GaScN₂ (P3m1), on the lattice of GaAlN2 by HSE06 hybrid DFT → calculated Eg (direct) 4.540 eV
Ta₂Se₃ (P2₁/m) by r2SCAN meta-GGA → average distance from the Ta site to the atoms in its nearest-neighbour shell 2.706 Å
TiHfC₂ (P4/mmm) by DFT-LDA → ΔHf -0.97 eV/atom
Cd₂PtZn (P4/mmm), -3.6% biaxial strain in the (001) plane by DFT (PBEsol) → mean atomic volume 16.8 Å3/atom
hcp Ru, +2% biaxial strain in the (0001) plane, other dimensions held by GFN1-xTB (tight binding) → E_strained − E_unstrained 17.50 meV/atom, mean biaxial stress (tension positive) 8.983 GPa
GeSi₂O₆ (C222), +3% uniaxial strain along [010] by DFT (PBE) → mean atomic volume 15.0 Å3/atom
CoNiSi₂As₂ (R3m), +2.4% shear strain between [1-100] and [11-20] by PET-OMat-S (machine-learned potential) → E_strained − E_unstrained 0.341 meV/atom, shear component of the stress tensor 0.323 GPa
Zr₄PtZn (C2/m) by DFT (PBEsol) → mean atomic volume 19.6 Å3/atom